First-principles data

We ran r²SCAN on Cu3AsTe4 [Pmn2_1] and found that its D_calc is 6.09 g/cm3, its ΔE vs. competing phases is 18 meV per atom, its cohesive energy is 3.01 eV per atom and its D(EF) is 0.41 per eV per atom.
When the (0001) surface of Pt3In2 [P63/mmc] is calculated with RPBE (remark: on (0001), next to Pt), the RPBE energy barrier for dissociative chemisorption of H2S(g) is 0.42 eV and the RPBE transition-state energy for H2S dissociation is 0.42 eV.
We ran r²SCAN on the (10-10) surface of InB3O6 [P63mc] and found that its surface energy per unit area is 0.54 J/m2.
When CrNi15Sb4 [P2_1/m] is calculated with r²SCAN, the incompressibility is 189 GPa.